Simulation summary

We ran r²SCAN+rVV10 on the ligand transfer F* + TiCl4 → Cl* + TiFCl3, which hands Cl to a top La atom (originally bonded to 9 F; already with 2 Cl in place of as many F) on LaF3(0001) (1.33 nm² surface cell) (remark: other bonds change too) and found that its interatomic Cl-La distance in the activated complex (bond made by the reaction) is 2.94 Å, its interatomic Ti-F distance in the activated complex (bond made by the reaction) is 1.79 Å, its interatomic Ti-Cl distance in the activated complex (bond cleaved by the reaction) is 3.15 Å, its F-La distance at the transition state, a bond that the reaction breaks, shorter of two is 2.58 Å, its F-La distance at the transition state, a bond that the reaction breaks, longer of two is 5.42 Å and its ν_imag of the transition state (lower bound) is 18 cm⁻¹.